LDA run on (10-10)-oriented Ba1 Pt3 surface [R-3m], t_film = 6.6 Å finished: near-Fermi-level density of states (DOS, window half-width ≈ 0.2 eV) = 0.714 states/eV per atom
HSE06 run on ordered ZnGa1.5Al1.5 [C2/m] finished: near-Fermi-level density of states (DOS, window half-width ≈ 0.4 eV) = 0.294 states/eV per atom
r2SCAN run on ordered ZrAgSi0.75Ge1.25 [I4mm] finished: density ρ = 7.300 g/cm3, mean distance to the closest neighbouring atom = 2.720 Å, lattice parameter a = 5.430 Å, lattice constant c = 19.19 Å, mean nearest-neighbour (NN) distance of germanium for a coordination number of 8 = 2.801 Å, mean nearest-neighbour (NN) distance of silicon for a coordination number of 8 = 2.745 Å
r2SCAN+rVV10 run on Hf4 Se10 Ta1 [P-3m1] finished: near-Fermi-level density of states (DOS, window half-width ≈ 0.4 eV) = 0.221 states/eV per atom
r2SCAN run on Al3 In3 P5 Sb1 [Cm], neutral Li at an interstitial site (Li_i), 36-atom cell, μi = μi(pure element) (remark: doubtful) finished: E_form = 0.37 eV
PBEsol run on La1 Ru1 Sn1, (001)-oriented film, thickness t ≈ 10 Å (ordered-cell indices) finished: near-Fermi-level density of states (DOS, window half-width ≈ 0.2 eV) = 0.470 states/eV per atom
PBEsol run on Cr3 N1 Pd1 [R-3m], Cu atom occupying a Pd lattice site (Cu_Pd), 1 of 7 replaced finished: lattice parameter a = 5.344 Å, lattice constant c = 6.552 Å, average distance from the dopant site to its 12 nearest neighbors = 2.657 Å
r2SCAN run on ordered BeSiAs0.5P1.5 [Pm] finished: average volume per atom = 17.2 Å3/atom
PBEsol run on Y4AgZn [P4/mmm], (110) surface, 10.0 Å film finished: calculated energy gap = 0.00 eV
PET-OMat-S+D3(BJ) (machine-learned potential) run on ordered In0.75Ga0.25As0.875Sb0.125 [Cm], neutral Sb-on-In antisite (Sb_In) (site 3 of 6), 48-atom cell, μi = μi(pure element) finished: E_form = 1.55 eV
r2SCAN run on Ir1 Mo1 Nb1 Zr1 [F-43m] finished: lattice parameter a = 6.486 Å
r2SCAN run on FeCo2F6 [P-31m] finished: largest on-site spin moment = 3.780 Bohr magnetons